First-principles data

- K2Mn2O3 [P2_1/c]: PBE+U magnetization M 0.0 μB per atom
- La5Co3Ga2 [I213]: GGA-PBE magnetization M 0.0 μB per atom
- WVS3Se [P3m1], with the lattice vectors of WMoS3Se: HSE magnetization M 0.2 μB per atom
- Ti3Co3Ge2Si [P-62m], -1% (0001) biaxial strain: GGA-PBE magnetization M 0.0 μB per atom